Calculated properties

Task: estimate the r2SCAN+rVV10 result for the Ti_i defect in arsenic triselenide (C2/m) (remark: the guest may have taken a host atom's site; this charge state isn't settled).
Answer: distance from the Ti atom to its nearest neighbour, Se (charge +4) 2.53 Å, distance from the Ti atom to its nearest neighbour, Se (charge +3) 2.60 Å and distance from the Ti atom to its nearest neighbour, As (charge +2) 2.56 Å

Task: estimate the DD-RSH-CAM result for the Ti_W defect in 2H-tungsten diselenide.
Answer: distance from the Ti atom to its nearest neighbour, Se (charge 0) 2.51 Å, displacement of the Ti atom from the lattice site (charge 0) 0.01 Å, distance from the Ti atom to its nearest neighbour, Se (charge -1) 2.51 Å and displacement of the Ti atom from the lattice site (charge -1) 0.01 Å

Q: What does HSE06 give for Ti on Mo's site in free-standing monolayer 2H-MoSe2 (remark: such sites, shapes and spins missed their lab check)?
A: The distance from the Ti atom to its nearest neighbour, Se (charge +1) is 2.53 Å, the Bader charge of the Ti atom (charge +1) is 1.63 e, the distance from the Ti atom to its nearest neighbour, Se (charge 0) is 2.52 Å, the Bader charge of the Ti atom (charge 0) is 1.61 e, the net spin moment (charge -1) is 1 μB and the distance from the Ti atom to its nearest neighbour, Se (charge -1) is 2.49 Å.

Task: estimate the r2SCAN+rVV10 result for the Ti_i defect in wurtzite cadmium selenide (P63mc).
Answer: distance from the Ti atom to its nearest neighbour, Se (charge +3) 2.49 Å and distance from the Ti atom to its nearest neighbour, Se (charge +2) 2.81 Å

Q: What does r2SCAN+rVV10 give for the Ti_i defect in gamma-indium monoselenide?
A: The distance from the Ti atom to its nearest neighbour, Se (charge +2) is 2.71 Å and the distance from the Ti atom to its nearest neighbour, Se (charge +1) is 2.67 Å.

Q: What does HSE06 give for the Ti_Ge defect in alpha-germanium selenide?
A: The distance from the Ti atom to its nearest neighbour, Se (charge +1) is 2.54 Å, the displacement of the Ti atom from the lattice site (charge +1) is 0.50 Å, the distance from the Ti atom to its nearest neighbour, Se (charge 0) is 2.62 Å, the displacement of the Ti atom from the lattice site (charge 0) is 0.63 Å, the distance from the Ti atom to its nearest neighbour, Se (charge -2) is 2.58 Å and the displacement of the Ti atom from the lattice site (charge -2) is 0.80 Å.